DFT results

Calculations on an In atom (bonded to 6 O; 3.40 Å from the defect) at an O vacancy (charge 0; the missing O was bonded to 2 In and 1 Ga; nearest metals Ga at 1.5 Å, In at 1.9 Å, In at 2.4 Å, In at 3.2 Å and Ga at 3.3 Å) in amorphous ternary oxide containing indium and gallium in a mole ratio of 2 to 1 with LAK on r²SCAN geometries (remark: such values missed their lab check, which had only other elements; a learned potential made the glass; the sign means little, as η is near 1) yield a quadrupole coupling C_Q of ¹¹⁵In of -153 MHz. Calculations on an In atom (bonded to 6 O; 3.55 Å from the defect) at interstitial H (charge -1; as H on metal; nearest metals Ga at 1.6 Å, In at 2.9 Å, In at 3.1 Å, Zn at 3.2 Å and In at 3.3 Å) in amorphous In-Ga-Zn oxide (In:Ga:Zn = 10:1:1) with LAK on r²SCAN geometries (remark: such values missed their lab check, which had only other elements; a learned potential made the glass; the structure isn't a minimum in HSE06; usually not the lowest form at this charge) yield a quadrupole coupling C_Q of ¹¹⁵In of -181 MHz.